Q: What does PET-OMat-S (machine-learned potential) give for Ir6SnGe (space group No. 121)?
A: The average volume per atom is 15.3 Å³ per atom.

Q: What does r²SCAN give for CrMoAs2 (space group No. 26)?
A: The average volume per atom is 15.1 Å³ per atom.